Crystal	Symmetry	Method	one-dimensional rms displacement of Co atoms at 298 K [Å]	one-dimensional rms displacement of V atoms at 298 K [Å]	one-dimensional rms displacement of H atoms at 298 K [Å]	one-dimensional rms displacement of P atoms at 298 K [Å]	one-dimensional rms displacement of O atoms at 298 K [Å]
Co(VO)₂(PO₄)₂·4H₂O	P-1	r2SCAN+U	0.108	0.074	0.179	0.077	0.112